## GaAlAs2 (P-4m2) with Si on 6.25% of the Ga sites (6.8×10²⁰ cm⁻³), ordered alloy, periodic array of neutral dopants, at the undoped r2SCAN lattice, no spin-orbit coupling
r2SCAN results
remark: not checked against measurements
position of the Γ conduction-band minimum relative to Ec before doping: 0.074 eV
change from undoped to doped in the band-edge-referenced energy of the conduction valley at k = 0: 0.012 eV
energy of the conduction valley at 0.94 of the way from Γ to M relative to the band edge in the undoped host: 0.304 eV
change upon doping in the energy offset from the CBM of the conduction valley at fractional position 0.94 on the path from Γ to M: 0.030 eV